DFT results

Compound & System & Functional & Remark & Result \\
\hline
gas-phase ion-pair process e⁻ + Ni(OH)2 → Ni(OH)⁺ + OH⁻ + e⁻ & - & r2SCAN-D4//ωB97X-D3(BJ) & not checked against measurements & thermochemical threshold at 0 K 10.92 eV \\
gaseous BO(OH)⁺ & doublet, cation of: hydroxooxoboron & ωB97X-D3(BJ) & - & energy of zero-point vibrations 0.502 eV \\